LC-ωPBE + transition-state theory with a kT/h prefactor gives a Ge dangling bond back-bonded to three Ge atoms near the GeO2/Ge(110) interface (0.9 Å into the Ge from interface 1, total charge 0, reaction: Ge• + H2 → Ge-H + H) (remark: one path at one site in one model; the released atom ends up bonded, not free; may include a change elsewhere in the stack; not checked against measurements) a log10 of the zero-point-corrected forward rate per second (at 125 °C) of -3.8, a log10 of the zero-point-corrected forward rate per second (at 400 °C) of 3.2, a log10 of the zero-point-corrected reverse rate per second (at 125 °C) of -5.0 and a log10 of the zero-point-corrected reverse rate per second (at 400 °C) of 2.5.
RPBE + transition-state theory with a kT/h prefactor gives an ordinary Si-Si bond close to the interface of SiO2 with Si0.5Ge0.5(001) coherently strained to Si (1.6 Å into the Si0.5Ge0.5 from interface 1, total charge 0, reaction: Si-Si + NH3 → Si-NH2 + H-Si) (remark: one path at one site in one model; an end point may not be fully relaxed; the start differs between HSE06 and r2SCAN; not checked against measurements) a log10 of the zero-point-corrected forward rate per second (at 125 °C) of -15.7 and a log10 of the zero-point-corrected forward rate per second (at 400 °C) of -3.8.
r2SCAN+rVV10 + transition-state theory with a kT/h prefactor predicts that an O vacancy near the interface of amorphous HfO2 on monolayer MoS2 (2.1 Å into the amorphous HfO2 from interface 1, total charge +2, reaction: H in the O vacancy + H on a nearby anion → the vacancy + H2) (remark: one path at one site in one model; not checked against measurements) has a log10 of the zero-point-corrected forward rate per second (at 125 °C) of 6.8, a log10 of the zero-point-corrected forward rate per second (at 400 °C) of 9.5, a log10 of the zero-point-corrected reverse rate per second (at 125 °C) of 11.0 and a log10 of the zero-point-corrected reverse rate per second (at 400 °C) of 12.0.
r2SCAN + transition-state theory with a kT/h prefactor gives an ordinary bond between two Si atoms near the SiO2/Si(001) boundary in model 2 (1.9 Å into the Si from interface 1, total charge 0, reaction: Si-Si + HCl → Si-Cl + H-Si) (remark: one path at one site in one model; not checked against measurements) a log10 of the zero-point-corrected forward rate per second (at 125 °C) of 3.8, a log10 of the zero-point-corrected forward rate per second (at 400 °C) of 7.7, a log10 of the zero-point-corrected reverse rate per second (at 125 °C) of -3.2 and a log10 of the zero-point-corrected reverse rate per second (at 400 °C) of 3.6.
HSE06 + transition-state theory with a kT/h prefactor gives a Si dangling bond (backed by two Si and one Ge, a model of the Pb1 centre) near the interface of SiO2 on Si0.75Ge0.25(001) strained to Si (1.0 Å into the Si0.75Ge0.25 from interface 1, total charge -1, reaction: Si-H → H in one of that atom's back bonds) (remark: one path at one site in one model; a carrier stays in the bands, so the reacting atoms have another charge; this method missed its lab check) a log10 of the zero-point-corrected forward rate per second (at 125 °C) of -11.8 and a log10 of the zero-point-corrected forward rate per second (at 400 °C) of -1.5.
RPBE + transition-state theory with a kT/h prefactor predicts that an O vacancy near the interface of SiO2 on the polar faces of 4H-SiC (model 3) (0.7 Å into the amorphous SiO2 from interface 1, the Si face, (0001), of 4H-SiC against SiO2, total charge 0, reaction: among the atoms of Si-Si + H2, a step that breaks H-H and forms Si-H and Si-H) (remark: one path at one site in one model; a more direct path may be much lower; not checked against measurements) has a log10 of the zero-point-corrected forward rate per second (at 125 °C) of -5.8, a log10 of the zero-point-corrected forward rate per second (at 400 °C) of 2.1, a log10 of the zero-point-corrected reverse rate per second (at 125 °C) of -22.3 and a log10 of the zero-point-corrected reverse rate per second (at 400 °C) of -7.7.
RPBE + transition-state theory with a kT/h prefactor gives a normal Al-O bond in the near-interface region of Al2O3 on As-terminated In0.5Ga0.5As(001) (1.0 Å into the amorphous Al2O3 from interface 1, the upper As-terminated (001) face of In0.5Ga0.5As against Al2O3, total charge 0, reaction: Al-O + NH3 → Al-NH2 + H-O) (remark: one path at one site in one model; the bonds that change differ from those named; an end point may not be fully relaxed; not checked against measurements) a log10 of the zero-point-corrected forward rate per second (at 125 °C) of -20.5 and a log10 of the zero-point-corrected forward rate per second (at 400 °C) of -6.6.
HISS + transition-state theory with a kT/h prefactor predicts that an O vacancy near the interface of amorphous Al2O3 on β-Ga2O3(-201) (0.7 Å into the amorphous Al2O3 from interface 2, total charge +2, reaction: H in the O vacancy + H on a nearby anion → the vacancy + H2) (remark: one path at one site in one model; the reactants have a lower arrangement; not checked against measurements) has a log10 of the zero-point-corrected forward rate per second (at 125 °C) of 6.1 and a log10 of the zero-point-corrected forward rate per second (at 400 °C) of 9.1.
RPBE + transition-state theory with a kT/h prefactor predicts that Ge dangling-bond defect of the Ge_2O≡Ge type near the interface of Al2O3 on Ge(001) (0.9 Å into the Ge from interface 1, the upper (001) face of Ge against Al2O3, total charge 0, reaction: Ge-H → bare Ge + H in a nearby bond) (remark: one path at one site in one model; the bonds that change differ from those named; not checked against measurements) has a log10 of the zero-point-corrected forward rate per second (at 125 °C) of -8.7, a log10 of the zero-point-corrected forward rate per second (at 400 °C) of 0.4, a log10 of the zero-point-corrected reverse rate per second (at 125 °C) of -0.9 and a log10 of the zero-point-corrected reverse rate per second (at 400 °C) of 5.0.
r2SCAN+rVV10 + transition-state theory with a kT/h prefactor predicts that regular Si-O bond near the a-Y2O3/a-SiO2 interface (0.7 Å into the amorphous SiO2 from interface 1, total charge 0, reaction: Si-O + H2 → Si-H + H-O) (remark: one path at one site in one model; may include a change elsewhere in the stack; not checked against measurements) has a log10 of the zero-point-corrected forward rate per second (at 125 °C) of -3.8, a log10 of the zero-point-corrected forward rate per second (at 400 °C) of 3.3, a log10 of the zero-point-corrected reverse rate per second (at 125 °C) of -3.0 and a log10 of the zero-point-corrected reverse rate per second (at 400 °C) of 3.7.
RPBE + transition-state theory with a kT/h prefactor gives an N dangling bond (backed by three Si) near the interface of Si3N4 on Si(111) (5.2 Å into the amorphous Si3N4 from interface 1, total charge 0, reaction: N-H + H′2 → N-H′ + HH′) (remark: one path at one site in one model; not checked against measurements) a log10 of the zero-point-corrected forward rate per second (at 125 °C) of -4.0, a log10 of the zero-point-corrected forward rate per second (at 400 °C) of 3.1, a log10 of the zero-point-corrected reverse rate per second (at 125 °C) of -4.1 and a log10 of the zero-point-corrected reverse rate per second (at 400 °C) of 3.1.
HSE06+D3(BJ) + transition-state theory with a kT/h prefactor predicts that an O vacancy near the a-Al2O3/monolayer-WSe2 interface (5.8 Å into the amorphous Al2O3 from interface 1, total charge +1, reaction: H in the O vacancy → the vacancy + H on a nearby anion) (remark: one path at one site in one model; not checked against measurements) has a log10 of the zero-point-corrected forward rate per second (at 125 °C) of -21.5 and a log10 of the zero-point-corrected forward rate per second (at 400 °C) of -7.2.
r2SCAN + transition-state theory with a kT/h prefactor predicts that a near-interfacial As-centered dangling bond (back-bond atoms: 2 Ga) in Al2O3-covered, As-terminated GaAs(001) (0.7 Å into the GaAs from interface 1, the upper As-terminated (001) face of GaAs against Al2O3, total charge +1, reaction: As-H → bare As + H in a nearby bond) (remark: one path at one site in one model; a route with other bond changes is lower; the bonds that change differ from those named; not checked against measurements) has a log10 of the zero-point-corrected forward rate per second (at 125 °C) of -4.4, a log10 of the zero-point-corrected forward rate per second (at 400 °C) of 2.9, a log10 of the zero-point-corrected reverse rate per second (at 125 °C) of 6.2 and a log10 of the zero-point-corrected reverse rate per second (at 400 °C) of 9.2.